## an O vacancy near the interface of monoclinic HfO2(001) on amorphous SiO2, 2.2 Å into the amorphous SiO2 from interface 1, total charge 0, reaction: among the atoms of Si-Si + a free H atom, a step that breaks Si-Si and Si-O and forms Si-H
RPBE results
remark: one path at one site in one model; not checked against measurements
energy of the final state relative to the neutral site alone and a free H atom: -1.09 eV

## gas-phase reaction Co(CO)3(NO) → Co(CO)3 + NO
ωB97M(2)//PBE0-D3(BJ) results
remark: not checked against measurements; the functionals disagree widely; far from the other functionals
bond dissociation enthalpy (BDE) at 298 K: 322.4 kJ/mol